r²SCAN predicts that Zr2Fe2Ge2C [C2/m, No. 12] has a bulk modulus of 155 GPa.
r²SCAN gives Mg2Pt2Al3 [C2/m, No. 12] a bulk modulus of 106 GPa.
r²SCAN predicts that LaNi2Al3 [Cmcm] has a bulk modulus of 105 GPa.
r²SCAN predicts that chalcomenite (CuSeO3·2H2O) has a bulk modulus of 48 GPa.